Computed values

| Compound | System | Method | Total net spin on hafnium atoms [electrons] | Total net spin on oxygen atoms [electrons] |
|---|---|---|---|---|
| m-hafnium oxide | O–O complex (O_i–O_i), +1 charge state, S = 1/2, symmetry close to C1 | DD-PBE0 on HSE06 geometries | -0.02 | 1.02 |